Calculated properties

HISS run on rutile titanium(IV) oxide, point defect Tc_Ti, N↑ − N↓ equivalent to 2 μB at q = -1 and 3 μB at q = -2 (remark: depends on the cell's size; this method missed its lab check) finished: (-/2-) thermodynamic transition level above the valence band edge = 3.36 eV, (-/2-) thermodynamic transition level below the conduction band edge = 0.79 eV
DFT (r2SCAN) run on N_Si–H near the SiO2-on-Si(001) interface, model 2, 3.1 Å deep in Si, measured from interface 1 (remark: one site in one model; shallow levels aren't counted) finished: stable defect charge state q from VBM to CBM of Si = 0.00 e
r2SCAN+rVV10 run on Ni(111) biaxially stretched by 3% finished: work function = 4.82 eV
ωB97M-V/SMD//B3LYP-D4 run on splitting of the silicon model compound SiF3-Si(OH)3 at the Si-Si bond by the F⁻ anion in water, with 3 extra explicit water molecules and 1 M etchant, via an associative route (remark: this method missed its lab check) finished: electronic energy of the fourth transition state relative to the separated reactants (Si-O forms and H transfer) = -35.0 kJ/mol, electronic energy of the fourth intermediate relative to the separated reactants (with the bond broken and a new group on the center) = -76.3 kJ/mol, electronic energy of the fifth transition state relative to the separated reactants (2 H transfers) = -45.2 kJ/mol, electronic energy ΔE of the product complex referenced to the free reactants = -249.2 kJ/mol
r2SCAN+rVV10 run on OH-terminated amorphous HfO2 (6.7 OH nm⁻²), surface Hf atom (bonded to 6 O, and to O of the adsorbate; 3.0 Å below the adsorbate-free surface's top heavy atom) beside intact adsorbed SO2, surface concentration Γ = 0.84 nm⁻² (remark: one small patch, and a learned potential made the glass) finished: shortest Hf–O bond length = 2.00 Å, maximum bond distance r_max(Hf–O) = 2.48 Å, d(Hf–O_ads) = 2.20 Å
RPBE ΔSCF on r2SCAN+rVV10 geometries run on clean cubic TaN(100) in a distorted geometry, surface Ta atom (bonded to 5 N, and to Ru of the adsorbate; level with the adsorbate-free surface's top heavy atom) beside intact adsorbed Ru(EtCp)2, surface concentration Γ = 0.65 nm⁻² (remark: its lab check passed, but had no case like this; the thin slab distorts; the surface is metastable, as it has a lower form; a lower magnetic state wasn't used; partly dissociated, with a bond stretched by over 18%; the slab is probably too thin, so it may be 0.4 eV off; a bond of the surface opens) finished: Ta 4f7/2 binding energy shift relative to the substrate peak = -0.16 eV
DFT (r2SCAN) run on monoclinic ordered Sc0.125Al0.875N [Cm], bismuth at the aluminum position, ordered-alloy cell, site 2a, N coordination number 4, mean interatomic distance to these N atoms 1.91 Å finished: number of unpaired electrons in the +2 charge state = 0.0, number of unpaired electrons in the +1 charge state = 1, number of unpaired electrons in the 0 charge state = 0.0, number of unpaired electrons in the -1 charge state = 1, number of unpaired electrons in the -2 charge state = 0.0, μ_Bi in the PAW sphere at defect charge state q = +1 = 0.05 μ_B
ωB97M-V without VV10//ωB97X-D3(BJ) run on gaseous NbCl4(OtBu), name: (tert-butoxo)tetrachloroniobium finished: dipole moment = 5.25 D
hybrid DFT (HSE06) run on w-aluminium nitride, nearest-neighbor Ca_Al–Mg_Al pair, charge +1, spin 3/2, about Cs symmetry, nucleus: Al with 4 N at 1.85 to 1.95 Å, 4.08 Å from the atom with the most spin, mean of 2 alike (remark: a state with opposed spins is lower; the ground state is unsure; the isotropic part lacks core polarization) finished: aluminum-27 A-tensor principal value closest to zero = -6.58 MHz, principal ²⁷Al hyperfine coupling of second-largest magnitude = -7.51 MHz, aluminum-27 A-tensor principal value with the largest magnitude = -7.52 MHz
finite-field PBEsol run on Si(110) surface with all other sites capped by H, those unreacted Si-H bonds that were held in place (9 per cell) around the step SnH4(g) → SnH3* + H* (at two bonded surface atoms (bare Si and bare Si)), 1.3 nm² supercell (remark: not checked against measurements; each bond is taken as a local mode) finished: summed IR stretch intensity (before the step, E ⊥ surface) = 65 km/mol
r2SCAN molecular dynamics run on a-InGaZnO4, initially bare, after adding HCl at 6.0 nm⁻², recoil ejection of ZnCl from the surface, ZnCl launched outward along the surface normal with 4.814 eV, all its atoms moving at one velocity, 1 Zn-O and 2 Zn-Cl surface bonds, Zn 1.76 Å below the highest atom, 1.16 nm² cell at 0 K, single run (remark: may be off, as the trajectory didn't conserve energy well; a learned potential made the glass) finished: potential energy change at 181.3 fs = 2.53 eV, potential energy change at 245.8 fs = 2.53 eV
HISS run on sphalerite zinc monoselenide, point defect Se_Zn, N↑ − N↓ equivalent to 0 μB at q = +2 and 1 μB at q = +1 (remark: a lower electronic state was found; such values missed their lab check) finished: E_rel (q = +2, from the q = +1 geometry) = 0.81 eV, Huang–Rhys factor in charge state +2, starting from the geometry of charge state +1 = 46, effective phonon energy ħΩ in charge state +2, along the +2/+1 configuration coordinate = 17 meV, E_rel (q = +1, from the q = +2 geometry) = 1.00 eV, Huang–Rhys factor in charge state +1, starting from the geometry of charge state +2 = 59, effective phonon energy ħΩ in charge state +1, along the +2/+1 configuration coordinate = 16 meV
HSE06 at r2SCAN's lattice run on zircon-type hafnium(IV) silicate, nearest-neighbor F_O–V_Hf pair, charge -1, C1 symmetry, local vibrational mode: the 3rd highest of 3 found about its light atoms, in a phonon gap (remark: its lab check passed, but had no case like this; may lie within the host's longitudinal optical band) finished: wave number within the harmonic approximation = 732 cm⁻¹
PBEsol ΔSCF on r2SCAN+rVV10 geometries run on Mo(110), with half a layer of O in threefold hollows (2×1), C atom (in C3H8N; bonded to 3 H and N) of reacted Zr(NEtMe)4 (split into C9H24N3Zr (on Mo and O) and C3H8N (on Mo)), coverage 0.55 per nm² (remark: its lab check passed, but had no case like this; other products may be lower) finished: C 1s core-level binding energy (CLBE, Fermi-level reference, aligned to one measured peak) = 284.94 eV
binary-encounter-Bethe (BEB) theory on G0W0 levels//ωB97X-D3(BJ) run on gaseous SeMePh, name: methyl(phenyl)selenium (remark: not checked against measurements) finished: peak position of the electron-impact ionization cross section = 68 eV
DFT (r2SCAN) run on amorphous indium gallium zinc oxide with an atomic ratio of In:Ga:Zn = 4:1:1, In atom (bonded to 5 O; to 6 O without the defect; 2.52 Å from the defect) at an O vacancy (charge +2; the missing O was bonded to 2 In and 1 Ga; nearest metals In at 2.5 Å, Ga at 2.6 Å, In at 2.6 Å, In at 3.2 Å and In at 3.5 Å) (remark: such values missed their lab check, which had only other elements; a learned potential made the glass) finished: C_Q(¹¹⁵In) = 332 MHz, quadrupolar asymmetry parameter ηQ = 0.08
DFT (r2SCAN) run on ruthenia [P42/mnm], interstitial Ar diffusion, highest saddle point for 3D diffusion, Ar coordinated by 4 Ru and 6 O, host O displaced from lattice sites (remark: run without spin, though r2SCAN would give the crystal moments) finished: lower vibrational energy ħω of Ar perpendicular to the migration path (host atoms fixed) = 33 meV, energy ħω of the higher of the two Ar modes transverse to the diffusion path (frozen lattice) = 51 meV
r2SCAN+rVV10 run on amorphous-phase Zn2SiO4, reaction Zn-O + H2 → Zn-H + H-O of one molecule with one Zn-O bond, at one 3.36 Å bond picked for a low transition state, with the attacked Zn bonded to 3 O, and the leaving O to 1 Si and 2 Zn at angles of 65°, 113° and 139° to the bond, at the transition state (remark: a learned potential made the glass; other bonds change too; reducing the cations instead may be far more favourable; the attacked bond doesn't fully break; a higher saddle may lie on the way) finished: magnitude of the imaginary frequency with all other glass atoms fixed = 495 cm⁻¹, leaving-group distance d(Zn–O_lg) at the attacked Zn = 3.05 Å, Zn···H separation of the attacked centre and the guest molecule's attacking atom = 1.71 Å, interatomic distance between the reacting molecule's attacking H and the migrating H = 0.97 Å, d(O_leaving–H_transferred) = 1.31 Å
DFT (r2SCAN) run on amorphous Ga-Zn mixed oxide with a molar Ga-to-Zn ratio of 1:1, O atom (bonded to 2 Ga and 1 Zn; 2.65 Å from the defect) at an O vacancy holding one H (charge -1; as H on metal; the missing O was bonded to 2 Ga and 2 Zn; nearest metals Ga at 1.7 Å, Zn at 2.1 Å, Ga at 2.3 Å, Zn at 2.4 Å and Zn at 2.8 Å) (remark: not checked against measurements; a learned potential made the glass; it may ionize in a larger cell; metals trap two of the electrons; without the cell's charged background, about 0.2 eV higher per unit of positive charge; with the core hole its sign may differ) finished: initial-state contribution to the O 1s binding energy shift from the average over O atoms in the defect-free film = -0.12 eV, initial-state oxygen 1s core-electron binding energy minus that of the same atom without the defect = 0.09 eV
transition-state theory on RPBE//r2SCAN+rVV10 run on α-cristobalite SiO2(101) with a single-silanol surface concentration of 4.9 × 10¹⁴ cm⁻², reaction O-Ta(NMe2)4* + H2S → O-Ta(NMe2)3(SH)* + HNMe2 (co-reactant's ligand exchange; following O-H* + Ta(NMe2)5 → O-Ta(NMe2)4* + HNMe2; the grafted Ta is bonded to one O of the surface), 1.63 nm² surface cell (remark: r2SCAN+rVV10 missed its lab check on barriers; a lower path may exist) finished: log10 of the reaction rate per free site (s⁻¹) from the gas phase at 1 Torr and 100 °C = -0.2, log10 of the reaction rate per free site (s⁻¹) from the gas phase at 1 Torr and 200 °C = 0.2, log10 of the reaction rate per free site (s⁻¹) from the gas phase at 1 Torr and 300 °C = 0.5, log10 of the reaction rate per free site (s⁻¹) from the gas phase at 1 Torr and 400 °C = 0.8
optB88-vdW//rev-vdW-DF2 run on Rh(C2H4)2(O2C5H7) adsorbed on O-precovered Rh(211) at 7.9 O nm⁻², 1.78 nm² cell, acac: acetylacetonate (remark: the same calculation in rev-vdW-DF2 missed its lab check on clean surfaces; the surface itself rearranges) finished: chemisorption or physisorption energy (negative if bound) = -1.98 eV
DLPNO-CCSD(T)/CBS//B3LYP-D4 plus ωB97M-V/SMD solvation run on the aqueous cleavage of the Si-O bond of Si(OH)3-OSi(OH)3 (a cluster model of SiO2) by HF, 1 further explicit water, etchant at 1 mol/L, associative path (remark: this method missed its lab check) finished: Gibbs energy change ΔG for forming the prereaction complex from the separated reactants at 25 °C = 20.5 kJ/mol, activation free energy ΔG‡ from the isolated reactants to TS1 at 25 °C (H transfer with formation of the Si-F bond) = 77.7 kJ/mol, Gibbs free energy of the first intermediate (adduct) relative to the separated reactants at 25 °C = 44.3 kJ/mol, G_rel of the 2nd TS (H transfer, 25 °C, reference: reactants at infinite separation) = 45.1 kJ/mol, G_rel of intermediate 2 (adduct, 25 °C, reference: reactants at infinite separation) = 25.3 kJ/mol, relative free energy of TS3 (2 H transfers, 25 °C, isolated reactants = 0) = 66.8 kJ/mol
RPBE + transition-state theory with a kT/h prefactor run on dangling bond on a germanium atom with two Ge and one O nearest neighbors, in the vicinity of the Al2O3/Ge(001) interface, 0.3 Å into the Ge from interface 2, the lower (001) face of Ge against Al2O3, total charge 0, reaction: Ge-H + HF → Ge-F + H2 (remark: one path at one site in one model; the products have a lower arrangement; not checked against measurements) finished: log10 of the reverse-reaction rate per second with zero-point vibrational energy correction, 125 °C = 6.5, log10 of the reverse-reaction rate per second with zero-point vibrational energy correction, 400 °C = 9.3
r2SCAN on HSE06 geometries run on monoclinic ZrO2 [P21/c], La on Zr's site next to interstitial H, charge -1, spin 1/2, about C1 symmetry, nucleus: La with 7 O at 2.26 to 2.46 Å, part of the defect, 3.61 Å from the atom with the most spin (remark: this charge is never the stable one) finished: net unpaired spin inside the atomic Voronoi polyhedron = 0.006 electrons